Simulation summary

1. HfTiSi (Fmmm): PBEsol polycrystalline P-wave velocity 5.760 km/s, polycrystalline shear wave velocity 3.454 km/s, Debye temperature from elastic constants 445.1 K
2. TiCuZnAl (F-43m): SevenNet-l3i5 (machine-learned potential) polycrystalline P-wave velocity 5.036 km/s, polycrystalline shear wave velocity 1.995 km/s, Debye temperature from elastic constants 276.9 K
3. Ta$_2$VCN$_2$ (Pm): PBEsol polycrystalline P-wave velocity 6.573 km/s, polycrystalline shear wave velocity 3.694 km/s, Debye temperature from elastic constants 555.5 K
4. ordered Ba$_{0.5}$Sr$_{0.25}$Ca$_{0.25}$Te (Cmmm): PBEsol polycrystalline P-wave velocity 3.506 km/s, polycrystalline shear wave velocity 1.999 km/s, Debye temperature from elastic constants 196.3 K
5. Cs$_2$RbIrH$_6$ (Fm-3m): BEEF-vdW polycrystalline P-wave velocity 2.742 km/s, polycrystalline shear wave velocity 1.562 km/s, Debye temperature from elastic constants 193.9 K
6. CdSnO3 (R-3c): PBEsol polycrystalline P-wave velocity 5.922 km/s, polycrystalline shear wave velocity 3.043 km/s, Debye temperature from elastic constants 439.3 K; vs lab value: CdSnO3 (perovskite structure, Pnma): longitudinal speed of sound = 6.33 km/s (polycrystal), transverse speed of sound = 3.38 km/s (polycrystal)
7. PdPt$_3$S$_4$ (Fmmm): r²SCAN polycrystalline P-wave velocity 4.420 km/s, polycrystalline shear wave velocity 1.873 km/s, Debye temperature from elastic constants 237.4 K
8. LuNbAl4 (F-43m): optB88-vdW polycrystalline P-wave velocity 6.019 km/s, polycrystalline shear wave velocity 3.663 km/s, Debye temperature from elastic constants 464.5 K
9. ordered Mo$_3$Sn$_{0.5}$Ge$_{0.5}$ (Pm-3): r²SCAN polycrystalline P-wave velocity 6.282 km/s, polycrystalline shear wave velocity 3.424 km/s, Debye temperature from elastic constants 452.6 K
10. ordered SrCaCdAsSb$_{0.5}$P$_{0.5}$ (Cm): PBEsol polycrystalline P-wave velocity 4.021 km/s, polycrystalline shear wave velocity 2.335 km/s, Debye temperature from elastic constants 258.3 K
11. Zr$_4$Rh$_4$BiSb$_3$ (P-43m): PBEsol polycrystalline P-wave velocity 5.099 km/s, polycrystalline shear wave velocity 2.692 km/s, Debye temperature from elastic constants 326.7 K
12. NaCl-type tin selenide: r²SCAN polycrystalline P-wave velocity 3.995 km/s, polycrystalline shear wave velocity 2.264 km/s, Debye temperature from elastic constants 249.5 K; vs lab value: SnSe (Pnma): transverse speed of sound = 1250 m/s (ultrasonic pulse echo), Debye temperature = 142 K (300 K, from elastic constants, from measured mean sound velocity, ultrasonic pulse-echo); SnSe (α, Pnma): longitudinal speed of sound = 2717 m/s
13. ordered Cs$_{0.5}$Rb$_{0.5}$I$_{0.5}$Br$_{0.5}$ (Imm2): PBEsol polycrystalline P-wave velocity 2.176 km/s, polycrystalline shear wave velocity 1.155 km/s, Debye temperature from elastic constants 106.3 K
14. BaSr$_2$Zn$_3$O$_6$ (C2): HSE06 polycrystalline P-wave velocity 5.197 km/s, polycrystalline shear wave velocity 2.585 km/s, Debye temperature from elastic constants 344.4 K
15. NbRuCu$_4$ (F-43m): MACE-MPA-0 (machine-learned potential) polycrystalline P-wave velocity 5.418 km/s, polycrystalline shear wave velocity 2.624 km/s, Debye temperature from elastic constants 373.5 K
16. ZnPt2Si2 (C2/m): PBEsol polycrystalline P-wave velocity 4.760 km/s, polycrystalline shear wave velocity 2.382 km/s, Debye temperature from elastic constants 316.6 K